With DFT-r2SCAN, we obtain for Tl6TeO6 (space group R-3) (at 300 K) a frequency below which phonons contribute 50% of κ_L in 100 nm grains of 27 cm^-1 and a frequency below which phonons contribute 90% of κ_L in 100 nm grains of 375 cm^-1.